4H-SiC in P63mc, C on Si's site next to Ti on Si's site, 4H polytype, charge -1, C1 symmetry / PBEsol at r2SCAN's lattice / interatomic distance d_C–C from the defect C, averaged over 2 adjacent C atoms (single-k-point calculation, 96-site supercell) 1.620 angstrom
F interstitial defect in amorphous InGaZnO4, cooling rate = 3 K/ps, averaged over sites / r2SCAN + transition-state theory (remark: a learned potential made the glass; not checked against measurements; a lower hop is often missed; one hop doesn't show how mobile it is) / log10(rate/s⁻¹) of the lowest-barrier F hop to a new site, q = -1, T = 100 °C 0.0 / log10(rate/s⁻¹) of the lowest-barrier F hop to a new site, q = -1, T = 250 °C 3.7 / log10(rate/s⁻¹) of the lowest-barrier F hop to a new site, q = -1, T = 400 °C 5.8
interstitial H near the interfaces of the Si(001)/SiO2/Hf0.5Zr0.5O2 stack, 0.6 Å into the amorphous SiO2 from interface 2, the first interface of SiO2 with Hf0.5Zr0.5O2, bonded to 1 O at charge +1, bonded to 1 Hf at charge -1, Fermi level at the VBM of Si, against H2 molecules / HISS (remark: one site in one model; the H stays a proton, with its electrons on the stack's own atoms; not checked against measurements) / E^f (q = 0) 1.03 eV
amorphous In-Ga-Zn oxide (In:Ga:Zn = 3:1:1), O atom (bonded to 3 In and 1 Ga; 2.90 Å from the defect) at an O vacancy holding one H (charge +1; as H on metal; the missing O was bonded to 3 In; nearest metals In at 2.0 Å, In at 2.1 Å, In at 2.3 Å, Zn at 2.8 Å and Ga at 3.3 Å) / DFT-r2SCAN (remark: not checked against measurements; a learned potential made the glass; includes a lasting rearrangement of the glass; without the cell's charged background, about 0.2 eV higher per unit of positive charge; with the core hole its sign may differ) / O 1s binding energy shift without final-state effects, relative to the O average in the defect-free film 0.48 eV / initial-state contribution to the O 1s binding energy shift, referenced to the same atom with no defect present 0.12 eV
magnesium oxide (MgO), Zr atom occupying a Mg lattice site, total magnetic moment 0 μB for q = +2 and 1 μB for q = +1 / DFT-r2SCAN (remark: the carrier changes its orbital on the way; from an extrapolated curve; such barriers missed their lab check, and real ones can be far lower) / classical barrier for electron capture at charge state +2 (configuration-coordinate diagram) 0.01 eV
bixbyite Y2O3, N-vacancy pair (N_O–v_Y), charge state +1, C1 symmetry / DFT-r2SCAN (remark: the defect has a further local mode, which wasn't calculated) / average N–O bond length over 2 bonds to the defect N 1.371 angstrom / net spin magnetic moment 1 μB
a 6-atom Mg cluster on bare C54-TiSi2(001), lowest heaped or upright form / r2SCAN+rVV10 (remark: the thin slab distorts; the surface is metastable, as it has a lower form) / shortest intracluster Mg–Mg distance 2.90 angstrom / shortest interatomic distance to Si in the surface 2.59 angstrom / Σm_Hirshfeld over the cluster atoms (spin only) 0.4 μB / binding energy of the cluster to the surface, relative to the free cluster in the same frozen geometry (positive if bound) 7.39 eV
hydrolysis of the Si-Si bond in SiH2(SiH3)-SiH3 (a cluster model of silicon) in aqueous solution, microsolvated with 1 extra H2O, in neat H2O, adduct-free direct route / r2SCAN-D4/SMD//B3LYP-D4 (remark: this method missed its lab check) / G(reactant complex) − G(separated reactants) at 25 °C 19.6 kJ mol⁻¹ / free energy of the activated complex relative to the isolated reactants, Si-O bond forming as the Si-Si bond breaks with H transfer, 25 °C 154.2 kJ mol⁻¹ / Gibbs free energy change from the separated reactants to the product complex at 25 °C -37.2 kJ mol⁻¹
HfO2 in Pca21, La on Hf's site next to a vacancy of O, in its lowest form at each charge / DD-r2SCAN (remark: not checked against measurements) / V_rel (q = -1, EF = VBM) 10.0 Å^3 / relaxation volume in charge state -1 with the Fermi level at the conduction band minimum 8.2 Å^3 / gradient of formation energy against tensile biaxial strain, (001) plane, charge -1, p-type limit (EF at VBM) -200 meV/% / rate of change of formation energy with axial tensile strain, stress applied along [100] only, charge -1, electron chemical potential at the valence band maximum -37 meV/%
FeF3(01-12) at its fivefold site, reaction FeCl2* + F* → Fe vacancy + FeFCl2(g) at a top Fe atom (originally bonded to 5 F), 1.33 nm² cell / r2SCAN+rVV10 (remark: not checked against measurements; a state may be metastable) / E_des of the etch product 4.21 eV
non-crystalline In2O3, reaction In-O + NH3 → In-NH2 + H-O of one molecule with one In-O bond, at a typical 2.24 Å In–O bond (attacked In with CN = 6 to O, leaving O bound to 4 In, angles 99°, 100° and 103° to the bond), final state / r2SCAN+rVV10 (remark: a learned potential made the glass; other bonds change too; the attacked bond doesn't fully break) / partial charge of the attacked indium from Bader analysis 1.91 e / Bader charge q(O) of the leaving atom -1.32 e / QTAIM charge of the molecule's N atom -1.39 e / partial charge (Bader) on the transferred H 0.64 e
α-quartz GeO2, F-Hf pair (F_O–Hf_Ge), charge 0, spin 1/2, about C1 symmetry, nucleus: Ge with 3 O at 1.75 to 1.77 Å, with the most spin / PBEsol on HSE06 geometries (remark: this charge is never the stable one) / Voronoi spin population of the atom 0.408 electrons
uncharged aqueous species [Ti(C6H13NO3)(OH)2], distorted octahedral, singlet, ligand bound by 2 alcohol O, 1 alcohol OH and 1 amine N, protonated at coordinated alcohol O; ligand, in any protonation state: triethanolamine / ωB97M-V/SMD//B3LYP-D4 with no outer waters / lowest Wiberg bond order from Ti to the ligand's alcohol O 0.82 / highest Wiberg bond order from Ti to the ligand's alcohol O 0.83 / Wiberg bond index between Ti and the ligand's alcohol OH 0.21 / Wiberg bond index between Ti and the amine N of the ligand 0.30 / smallest WBI between Ti and coordinated OH⁻ 0.87 / highest WBI among the Ti–OH bonds 0.88
planar-constrained hexagonal h-GaN with 16.7% of the cations replaced by Mg and 16.7% by Hf, epitaxially strained to the (0001) plane of the wurtzite phase at 0% biaxial strain, single Ga32Mg8Hf8N48 SQS / DFT (LDA) (remark: not checked against measurements) / lattice constant a 3.252 angstrom / lattice parameter c 4.827 angstrom
intermediate of the gas-phase reaction Mo(N(CH3)2)4 + cyclo[OSiH2OSiH2] → Mo(OSiH2OSiH2N(CH3)2)(N(CH3)2)3, singlet, with both the old and the new bonds; second reactant: a molecular model of a siloxane ring of two Si; surface modeled: silica / ωB97X-D3(BJ) (ωB97X-V for some structures) / entropy change from the isolated reactants at 298 K and 1 bar -194.3 J/(mol K)
pristine NiSi(010) in the Pnma setting with b as the smallest lattice parameter, C atom (bonded to H, 2 C and Zr; one of 5 alike) of intact adsorbed ZrCp(NMe2)3, coverage = 0.44/nm2 / RPBE ΔSCF on r2SCAN+rVV10 geometries (remark: its lab check passed, but had no case like this; the thin slab distorts; the surface is metastable, as it has a lower form; partly dissociated, with a bond stretched by over 18%; a charge-transfer final state, so the main line may lie higher) / C 1s core-level binding energy (CLBE, Fermi-level reference, aligned to one measured peak) 284.82 eV